When PbSiGeC (I212121) is calculated with PET-OMat-S (machine-learned potential), the aggregate shear-wave velocity V_S is 2.359 km s⁻¹ and the Debye temperature (elastic) is 289.6 K.
When Mo₃Ta (Fm3̄m) is calculated with PBE, the aggregate shear-wave velocity V_S is 2.998 km s⁻¹ and the Debye temperature (elastic) is 393.7 K.
When NiCo₃Ta₈ (P422) is calculated with PET-OMat-S (machine-learned potential), the aggregate shear-wave velocity V_S is 2.136 km s⁻¹ and the Debye temperature (elastic) is 286.5 K.
When Th4O4SeS3 (I4mm) is calculated with SevenNet-0 (machine-learned potential), the aggregate shear-wave velocity V_S is 2.402 km s⁻¹ and the Debye temperature (elastic) is 303.3 K.
We ran MACE-MPA-0+D3(BJ) (machine-learned potential) on InAl₂GaZn₂O₈ (C2/m) and found that its aggregate shear-wave velocity V_S is 3.778 km s⁻¹ and its Debye temperature (elastic) is 570.5 K.
When ordered Mg₀.₇₅Zn₀.₂₅F₂ (Immm) is calculated with PBEsol, the aggregate shear-wave velocity V_S is 3.587 km s⁻¹ and the Debye temperature (elastic) is 535.2 K.
When NbTiCN (I4̄m2) is calculated with PET-MAD-S 1.6 (machine-learned potential), the aggregate shear-wave velocity V_S is 4.873 km s⁻¹ and the Debye temperature (elastic) is 733.9 K.
When Ga₃InAl₂N₆ (C2/m) is calculated with PET-OMat-S (machine-learned potential), the aggregate shear-wave velocity V_S is 4.091 km s⁻¹ and the Debye temperature (elastic) is 630.9 K.
When Ba3ZrSn2O9 (P-3m1) is calculated with rigid-ion Morse (force field), the aggregate shear-wave velocity V_S is 3.718 km s⁻¹ and the Debye temperature (elastic) is 506.9 K.
We ran GFN1-xTB (tight binding) on ordered AlAs₀.₂₅P₀.₇₅ (Pm3̄m) and found that its aggregate shear-wave velocity V_S is 3.504 km s⁻¹ and its Debye temperature (elastic) is 453.6 K.
We ran PBE on Ni₉PtFe₂ (P3̄m1) and found that its aggregate shear-wave velocity V_S is 3.009 km s⁻¹ and its Debye temperature (elastic) is 443.3 K.
When Rb₂H₄ZnCdO₂I₆ (P1) is calculated with MACE-MPA-0 (machine-learned potential), the aggregate shear-wave velocity V_S is 0.824 km s⁻¹ and the Debye temperature (elastic) is 85.47 K.
When TiSiO₄ (Cmmm) is calculated with PBE, the aggregate shear-wave velocity V_S is 5.911 km s⁻¹ and the Debye temperature (elastic) is 928.5 K.
When CuInY₂ (P4/mmm) is calculated with r2SCAN, the aggregate shear-wave velocity V_S is 2.386 km s⁻¹ and the Debye temperature (elastic) is 274.0 K.
When CsK3SeS5 (Cm) is calculated with PET-OMAD-S+D3(BJ) (machine-learned potential), the aggregate shear-wave velocity V_S is 2.023 km s⁻¹ and the Debye temperature (elastic) is 226.2 K.
When PdIr (P4/mmm) is calculated with PW91, the aggregate shear-wave velocity V_S is 2.507 km s⁻¹ and the Debye temperature (elastic) is 340.7 K.
When Ti₄NbTaHf₂O₁₆ (Imm2) is calculated with MACE-MPA-0 (machine-learned potential), the aggregate shear-wave velocity V_S is 3.584 km s⁻¹ and the Debye temperature (elastic) is 525.8 K.
When GaAlIn₂O₆ (R3) is calculated with SevenNet-0 (machine-learned potential), the aggregate shear-wave velocity V_S is 3.316 km s⁻¹ and the Debye temperature (elastic) is 493.7 K.
When Al₄P₂AsSb (Pmm2) is calculated with PET-MAD-S 1.6+D3(BJ) (machine-learned potential), the aggregate shear-wave velocity V_S is 3.423 km s⁻¹ and the Debye temperature (elastic) is 399.4 K.
We ran AM05 on Ti4C3N (Pm-3m) and found that its aggregate shear-wave velocity V_S is 6.345 km s⁻¹ and its Debye temperature (elastic) is 977.7 K.
We ran PET-OMat-S+D3(BJ) (machine-learned potential) on Zn₅Mg₃Se₆Te₂ (P1) and found that its aggregate shear-wave velocity V_S is 2.042 km s⁻¹ and its Debye temperature (elastic) is 232.3 K.
When CuAu-ordered GaAs₀.₅P₀.₅ (P4̄m2) is calculated with GFN1-xTB (tight binding), the aggregate shear-wave velocity V_S is 2.714 km s⁻¹ and the Debye temperature (elastic) is 315.8 K.
When InAl₂GaO₆ (Cm) is calculated with MACE-MPA-0 (machine-learned potential), the aggregate shear-wave velocity V_S is 3.264 km s⁻¹ and the Debye temperature (elastic) is 491.0 K.
We ran GFN1-xTB (tight binding) on ordered Si₀.₈₇₅Ge₀.₁₂₅ (P4̄3m) and found that its aggregate shear-wave velocity V_S is 4.231 km s⁻¹ and its Debye temperature (elastic) is 498.0 K.
We ran PBE on Cu₂PdPt (C2/m) and found that its aggregate shear-wave velocity V_S is 2.255 km s⁻¹ and its Debye temperature (elastic) is 312.8 K.
We ran SevenNet-l3i5 (machine-learned potential) on Ni₂Co₂V₄Si₃Ge (Fmm2) and found that its aggregate shear-wave velocity V_S is 2.682 km s⁻¹ and its Debye temperature (elastic) is 378.4 K.
We ran MACE-MPA-0 (machine-learned potential) on BaScAlB2O7 (R3) and found that its aggregate shear-wave velocity V_S is 2.466 km s⁻¹ and its Debye temperature (elastic) is 325.8 K.
When AlCoLiNaO₄ (Cm) is calculated with PET-OMat-S+D3(BJ) (machine-learned potential), the aggregate shear-wave velocity V_S is 4.767 km s⁻¹ and the Debye temperature (elastic) is 762.8 K.
We ran MACE-MPA-0 (machine-learned potential) on SnCSi₆ (Pm) and found that its aggregate shear-wave velocity V_S is 3.566 km s⁻¹ and its Debye temperature (elastic) is 439.7 K.
We ran PBE on Li₂NaN₃C₃O₃ (Cm) and found that its aggregate shear-wave velocity V_S is 1.946 km s⁻¹ and its Debye temperature (elastic) is 279.4 K.
We ran PET-MAD-S 1.6 (machine-learned potential) on Ag₃CdMg₂ (P3̄m1) and found that its aggregate shear-wave velocity V_S is 1.889 km s⁻¹ and its Debye temperature (elastic) is 239.8 K.
We ran PET-OMat-S (machine-learned potential) on Rh₄Co₃FeSc₄ (P2/m) and found that its aggregate shear-wave velocity V_S is 2.668 km s⁻¹ and its Debye temperature (elastic) is 358.9 K.